First-principles data

[DFT-LDA] PdNi₄ (100) surface (C2/m, #12), 7.2 Å slab: density of electronic states g(E) within roughly 0.2 eV on either side of the Fermi level = 1.815 states/eV per atom, spin polarization ratio near the Fermi energy = -79.08 %, max. atomic spin moment ms = 0.739 μB
[DFT-LDA] K2IrBr6 (Fm-3m), (111) surface, 5.9 Å film: density of electronic states g(E) within roughly 0.2 eV on either side of the Fermi level = 1.189 states/eV per atom
[HSE] La₂Cu₆P₃ (101̄0) surface (P6̄2m, #189), 12.4 Å slab (remark: doubtful): density of electronic states g(E) within roughly 0.2 eV on either side of the Fermi level = 0.294 states/eV per atom
[GGA-PBEsol] HfZrAg (110) surface (I4mm, #107), 6.8 Å slab: density of electronic states g(E) within roughly 0.2 eV on either side of the Fermi level = 1.540 states/eV per atom
[optB88-vdW] Ti₃Mo₂Al (110) surface (P4/mmm, #123), 9.1 Å slab: density of electronic states g(E) within roughly 0.2 eV on either side of the Fermi level = 1.164 states/eV per atom
[HSE] RuNi2Cu2 (R-3m), (10-11) surface, 4.4 Å film: density of electronic states g(E) within roughly 0.2 eV on either side of the Fermi level = 0.522 states/eV per atom
[TASK] Zr₃RuO, film, in (110) orientation,, slab thickness of about 9 Å, indexed in the ordered cell, Zr atoms nearest the surface replaced with Hf: density of electronic states g(E) within roughly 0.2 eV on either side of the Fermi level = 0.658 states/eV per atom
[r2SCAN+rVV10] Ti₃FeIr₂ (110) surface (P4/mmm, #123), 8.2 Å slab (remark: doubtful): density of electronic states g(E) within roughly 0.2 eV on either side of the Fermi level = 0.652 states/eV per atom, spin polarization ratio near the Fermi energy = -21.68 %, max. atomic spin moment ms = 2.551 μB
[TASK] CuGaSn (R3̄m, #166): density of electronic states g(E) within roughly 0.2 eV on either side of the Fermi level = 0.320 states/eV per atom
[DFT-LDA] Rh₈Co (I4/mmm, #139) (remark: not the ground state): density of electronic states g(E) within roughly 0.2 eV on either side of the Fermi level = 1.409 states/eV per atom, spin polarization ratio near the Fermi energy = 4.72 %, max. atomic spin moment ms = 0.811 μB
[HSE12s] Pd4AuZn5 (P4/mmm), (110) surface, 8.1 Å film (remark: doubtful): density of electronic states g(E) within roughly 0.2 eV on either side of the Fermi level = 0.344 states/eV per atom
[BEEF-vdW] UAg2Tl2Se4 (C2/m): density of electronic states g(E) within roughly 0.2 eV on either side of the Fermi level = 0.393 states/eV per atom, spin polarization ratio near the Fermi energy = 99.82 %, max. atomic spin moment ms = 2.137 μB
[GGA-PBEsol] ordered Ga₀.₇Al₀.₃ (110) surface (C2/m, #12), 11.5 Å slab: density of electronic states g(E) within roughly 0.2 eV on either side of the Fermi level = 0.375 states/eV per atom
[r²SCAN] Co₄NiIn₅ (110) surface (P4/mmm, #123), 4.4 Å slab: density of electronic states g(E) within roughly 0.2 eV on either side of the Fermi level = 0.532 states/eV per atom, spin polarization ratio near the Fermi energy = -32.70 %, max. atomic spin moment ms = 1.897 μB
[DFT-LDA] CrRu₂ (C2/m, #12): density of electronic states g(E) within roughly 0.2 eV on either side of the Fermi level = 1.028 states/eV per atom
[HSE] BaAu2AgGa (I-4m2), (100) surface, 6.7 Å film: density of electronic states g(E) within roughly 0.2 eV on either side of the Fermi level = 0.314 states/eV per atom
[HSE] Ba₂Mg₂ScBi₄ (001) surface (C2/m, #12), 21.6 Å slab: density of electronic states g(E) within roughly 0.2 eV on either side of the Fermi level = 0.199 states/eV per atom
[GGA-PBEsol] Y₆Bi₅Te (010) surface (C2/m, #12), 6.6 Å slab: density of electronic states g(E) within roughly 0.2 eV on either side of the Fermi level = 0.572 states/eV per atom
[GGA-PBEsol] Y₃AuAl₃Ge₂ (101̄0) surface (P6̄2m, #189), 6.0 Å slab: density of electronic states g(E) within roughly 0.2 eV on either side of the Fermi level = 0.277 states/eV per atom
[HSEsol] Ca₂Ag, film, in (101̄0) orientation,, thickness ≈ 7 Å: density of electronic states g(E) within roughly 0.2 eV on either side of the Fermi level = 0.726 states/eV per atom
[GGA-PBEsol] Y4Sc3 (I4/mmm): density of electronic states g(E) within roughly 0.2 eV on either side of the Fermi level = 1.672 states/eV per atom, G_VRH = 23.45 GPa, modulus of elasticity (Hill average) = 60.12 GPa, C11 = 83.35 GPa, C12 = 14.77 GPa, C13 = 39.05 GPa
[r²SCAN] CaPdAuGa2 (P4/nmm), (100) surface, 8.4 Å film (remark: doubtful): density of electronic states g(E) within roughly 0.2 eV on either side of the Fermi level = 0.611 states/eV per atom
[vdW-DF2] Ag₃Br₂Cl₂ (P1̄, #2): density of electronic states g(E) within roughly 0.2 eV on either side of the Fermi level = 0.864 states/eV per atom, G_VRH = 5.56 GPa, modulus of elasticity (Hill average) = 15.49 GPa, Voigt-Reuss-Hill Poisson ratio ν_VRH = 0.393, polycrystalline longitudinal sound velocity = 2.569 km s⁻¹, aggregate shear-wave velocity VS = 1.077 km s⁻¹
[r²SCAN] SrCuSn2 (Cmcm), (001) surface, 9.0 Å film: density of electronic states g(E) within roughly 0.2 eV on either side of the Fermi level = 0.462 states/eV per atom